Computed values

* H-terminated Ge(001)-(2×1) except at the reaction site, reaction SiH2CH3* + H* → SiH2* + CH4(g) (elimination from an adsorbed fragment; the group's CH3 leaves with the other site's H) at the two atoms of one dimer (Ge-SiH2CH3 and Ge-H), slab model with a 2.56 nm² lateral cell: r2SCAN+rVV10 (remark: not checked against measurements; the path's product lies well above the lowest) reverse barrier height with respect to the products in their adsorbed state 0.99 eV
* bare (-111) surface of monoclinic HfO2, etch step *HfBr + HBr(g) → *HfBr-Br + H (on 1 O), where Br is shared with Hf (HBr splitting its H-Br bond; once the site has reacted with 1 HBr), periodic surface cell, 1.31 nm² in area: HSE06-D3(BJ)//r2SCAN+rVV10 (remark: not checked against measurements; the product isn't quite the equation's; the saddle may be that of another motion) reverse activation barrier relative to an intermediate 0.79 eV